Simulation summary

r²SCAN predicts that CdGeRb4SnZn (Cm) (Cm-ordered, unlike-pair fraction 67%) has an energy measured from that of the Cm ordering with an unlike-pair fraction of 100% of 1.684 meV atom⁻¹.